Simulation summary

| formula | symmetry | case | functional | remark | result |
|---|---|---|---|---|---|
| Ti4Pd4Cu4Ga2AlIn | I-42m | on the lattice of Zr4Pd4Cu4Ga2AlIn | r2SCAN | - | mean nearest-neighbour distance 2.689 angstrom; mean first-shell distance at the Ti site 2.874 angstrom |
| WSeTe | P3m1 | on the lattice of PtSeTe | HSE06 | doubtful: the k-mesh, or the interpolation on it, may be too coarse | N(E) within ~0.2 eV of EF 0.317 states/eV per atom |